Computed values

- adlayer of atomic N on Mo/N-terminated β-Mo2N(001), simulation cell of 1.08 nm² in the surface plane: rev-vdW-DF2 (remark: lies above a mixture of thinner and denser layers in rev-vdW-DF2) work function for an areal density of 3.7 adsorbates per nm² 4.19 eV, mean atoms-in-molecules (Bader) net charge per adsorbate at 3.7 per square nanometre -1.36 e
- CH3(ads) on θ-phase CuAl2(001), Al termination, simulation cell of 1.46 nm² in the surface plane: rev-vdW-DF2 (remark: the surface itself rearranges) work function for an areal density of 4.1 adsorbates per nm² 4.43 eV, mean atoms-in-molecules (Bader) net charge per adsorbate at 4.1 per square nanometre -0.70 e, work function for an areal density of 6.8 adsorbates per nm² 4.59 eV, mean atoms-in-molecules (Bader) net charge per adsorbate at 6.8 per square nanometre -0.69 e, work function for an areal density of 8.9 adsorbates per nm² 4.63 eV, mean atoms-in-molecules (Bader) net charge per adsorbate at 8.9 per square nanometre -0.68 e
- an adlayer of SiF on Si-terminated MnP-type RhSi(011) (axes b < a < c), 1.58 nm² cell: rev-vdW-DF2 work function for an areal density of 7.6 adsorbates per nm² 6.04 eV, mean atoms-in-molecules (Bader) net charge per adsorbate at 7.6 per square nanometre 0.23 e, work function for an areal density of 10.1 adsorbates per nm² 6.12 eV, mean atoms-in-molecules (Bader) net charge per adsorbate at 10.1 per square nanometre 0.18 e
- (CH3)3CN adsorbed on W(110), simulation cell of 1.78 nm² in the surface plane: rev-vdW-DF2 work function for an areal density of 0.6 adsorbates per nm² 4.64 eV, mean atoms-in-molecules (Bader) net charge per adsorbate at 0.6 per square nanometre -0.95 e, work function for an areal density of 1.1 adsorbates per nm² 4.30 eV, mean atoms-in-molecules (Bader) net charge per adsorbate at 1.1 per square nanometre -0.97 e, work function for an areal density of 1.7 adsorbates per nm² 4.02 eV, mean atoms-in-molecules (Bader) net charge per adsorbate at 1.7 per square nanometre -0.98 e
- pseudomorphic gold on a bare ZrN (100) surface, 1 ML coverage: r2SCAN+rVV10 WF 4.58 eV, d_min(first layer–Zr_sub) 2.86 angstrom, atoms-in-molecules (AIM) charge per atom of the first layer -0.47 e, surface-layer spin moment per atom, magnitude, from Hirshfeld analysis 0.00 μB, surface d-band center vs. EF, top layer -3.35 eV
- Ru(0001) surface carrying 4.0 adsorbed fluorine atoms per nm², with no termination before adsorption, lateral cell area of 0.76 nm²: r2SCAN+rVV10 (remark: this method missed its lab check on level shifts) WF 5.64 eV, work function shift with respect to the unmodified surface 0.56 eV
- an adlayer of Cp on Mo(111), 1.2 nm² cell: rev-vdW-DF2 work function for an areal density of 0.8 adsorbates per nm² 4.02 eV, mean atoms-in-molecules (Bader) net charge per adsorbate at 0.8 per square nanometre -0.47 e, work function for an areal density of 1.7 adsorbates per nm² 3.80 eV, mean atoms-in-molecules (Bader) net charge per adsorbate at 1.7 per square nanometre -0.68 e, work function for an areal density of 2.5 adsorbates per nm² 3.63 eV, mean atoms-in-molecules (Bader) net charge per adsorbate at 2.5 per square nanometre -0.78 e
- Cu(111) surface carrying 4.6 adsorbed oxygen atoms per nm², with no termination before adsorption, lateral cell area of 0.66 nm²: r2SCAN+rVV10 (remark: this method missed its lab check on level shifts) WF 5.78 eV, work function shift with respect to the unmodified surface 0.83 eV
- pseudomorphic nickel on a bare TiN (100) surface, 3 monolayers: r2SCAN+rVV10 WF 4.31 eV, d_min(first layer–N_sub) 1.88 angstrom, atoms-in-molecules (AIM) charge per atom of the first layer -0.03 e, surface-layer spin moment per atom, magnitude, from Hirshfeld analysis 0.92 μB, surface d-band center vs. EF, top layer -1.62 eV
- adlayer of dmbd on Al-terminated RuAl(100), 1.61 nm² cell, dmbd: 2,3-dimethylbutadiene: rev-vdW-DF2 work function for an areal density of 0.6 adsorbates per nm² 3.46 eV, mean atoms-in-molecules (Bader) net charge per adsorbate at 0.6 per square nanometre -1.54 e, work function for an areal density of 1.2 adsorbates per nm² 3.51 eV, mean atoms-in-molecules (Bader) net charge per adsorbate at 1.2 per square nanometre -1.53 e, work function for an areal density of 1.9 adsorbates per nm² 3.53 eV, mean atoms-in-molecules (Bader) net charge per adsorbate at 1.9 per square nanometre -1.51 e
- CH3 adsorbed on Rh(211), simulation cell of 1.07 nm² in the surface plane: rev-vdW-DF2 work function for an areal density of 0.9 adsorbates per nm² 4.92 eV, mean atoms-in-molecules (Bader) net charge per adsorbate at 0.9 per square nanometre -0.17 e, work function for an areal density of 2.8 adsorbates per nm² 4.55 eV, mean atoms-in-molecules (Bader) net charge per adsorbate at 2.8 per square nanometre -0.19 e, work function for an areal density of 5.6 adsorbates per nm² 4.55 eV, mean atoms-in-molecules (Bader) net charge per adsorbate at 5.6 per square nanometre -0.17 e
- Ta on Au(110) in pseudomorphic registry, 1 ML coverage: r2SCAN+rVV10 WF 4.23 eV, d_min(first layer–Au_sub) 2.73 angstrom, atoms-in-molecules (AIM) charge per atom of the first layer 0.99 e, surface-layer spin moment per atom, magnitude, from Hirshfeld analysis 0.00 μB, surface d-band center vs. EF, top layer 0.16 eV
- ethylcyclopentadienyl adlayer on the mixed Al/Ir-terminated IrAl(110) surface, simulation cell of 1.02 nm² in the surface plane: rev-vdW-DF2 (remark: a forced packing, past saturation) work function for an areal density of 4.9 adsorbates per nm² 4.24 eV, mean atoms-in-molecules (Bader) net charge per adsorbate at 4.9 per square nanometre -0.29 e
- initially bare NiSi(010), in the setting Pnma, whose b is the shortest axis, after adsorbing 7.1 Br per nm², 1.13 nm² cell: rev-vdW-DF2//r2SCAN+rVV10 (remark: a rebuilt layer, which a real surface needn't reach; the starting surface has a lower form) WF 5.17 eV, work function shift with respect to the unmodified surface 0.30 eV
- Ir on Mo(110) in pseudomorphic registry, 1 ML coverage: r2SCAN+rVV10 WF 4.75 eV, d_min(first layer–Mo_sub) 2.61 angstrom, atoms-in-molecules (AIM) charge per atom of the first layer -0.46 e, surface-layer spin moment per atom, magnitude, from Hirshfeld analysis 0.00 μB, surface d-band center vs. EF, top layer -2.13 eV
- titanium trialuminide (I4/mmm), freestanding 0.64 nm thick membrane with (001) surface orientation, made, D022 structure, 3 atomic layers, both faces Al-terminated: r²SCAN (remark: this method missed its lab check on elements' work functions) work function Φ 4.29 eV
- adlayer of atomic Pt on Pt(111), simulation cell of 1.29 nm² in the surface plane: rev-vdW-DF2 (remark: lies above a mixture of thinner and denser layers in rev-vdW-DF2) work function for an areal density of 2.3 adsorbates per nm² 5.47 eV, mean atoms-in-molecules (Bader) net charge per adsorbate at 2.3 per square nanometre -0.04 e, work function for an areal density of 4.7 adsorbates per nm² 5.49 eV, mean atoms-in-molecules (Bader) net charge per adsorbate at 4.7 per square nanometre -0.03 e, work function for an areal density of 7.0 adsorbates per nm² 5.60 eV, mean atoms-in-molecules (Bader) net charge per adsorbate at 7.0 per square nanometre -0.04 e
- Ir on free-standing graphene with a quadruple vacancy formed by removing one C and its three nearest neighbours, adsorption minimum, periodically repeated 68-atom sheet: r2SCAN+rVV10 WF, atom side 4.87 eV
- niobium arsenide (I41md), freestanding 0.59 nm thick membrane with (001) surface orientation, made, asymmetric slab of 4 atomic layers, ordered F adlayer (8.3 atoms/nm²) on the Nb-terminated top surface: r²SCAN (remark: this method missed its lab check on elements' work functions; magnetic here, unlike the bulk, perhaps spuriously) (Φ_top + Φ_bottom)/2 5.51 eV
- initially bare RuO2(110), after replacing 0.9 O per nm² by 2 Cl each, 1.18 nm² cell: r2SCAN+rVV10 WF 6.10 eV, work function shift with respect to the unmodified surface 0.42 eV
- cobalt disilicide (Fm-3m), freestanding 3.99 nm thick membrane with (111) surface orientation, made, 39-atomic-layer slab, Si-terminated on both sides, unrelaxed spacing of 0.77 Å to the subsurface Co layer: RPBE on rescaled r2SCAN geometries (remark: this method missed its lab check on elements' work functions) work function Φ 4.99 eV
- Ir(111) surface carrying 1.3 adsorbed bromine atoms per nm², with no termination before adsorption, lateral cell area of 0.76 nm²: rev-vdW-DF2//r2SCAN+rVV10 (remark: r2SCAN+rVV10 missed its lab check on level shifts) WF 5.29 eV, work function shift with respect to the unmodified surface -0.47 eV
- adlayer of TiCp on Si-terminated C54-TiSi2(111), simulation cell of 1.36 nm² in the surface plane: rev-vdW-DF2 work function for an areal density of 0.7 adsorbates per nm² 4.33 eV, mean atoms-in-molecules (Bader) net charge per adsorbate at 0.7 per square nanometre 0.81 e, work function for an areal density of 1.5 adsorbates per nm² 4.20 eV, mean atoms-in-molecules (Bader) net charge per adsorbate at 1.5 per square nanometre 0.78 e, work function for an areal density of 2.2 adsorbates per nm² 4.13 eV, mean atoms-in-molecules (Bader) net charge per adsorbate at 2.2 per square nanometre 0.75 e
- Si-terminated hexagonal MoSi2(10-11) covered with atomic nitrogen, simulation cell of 1.07 nm² in the surface plane: rev-vdW-DF2 (remark: the surface itself rearranges; lies above a mixture of thinner and denser layers in rev-vdW-DF2) work function for an areal density of 5.6 adsorbates per nm² 4.83 eV, mean atoms-in-molecules (Bader) net charge per adsorbate at 5.6 per square nanometre -2.07 e, work function for an areal density of 7.5 adsorbates per nm² 4.88 eV, mean atoms-in-molecules (Bader) net charge per adsorbate at 7.5 per square nanometre -2.07 e, work function for an areal density of 9.4 adsorbates per nm² 5.12 eV, mean atoms-in-molecules (Bader) net charge per adsorbate at 9.4 per square nanometre -2.13 e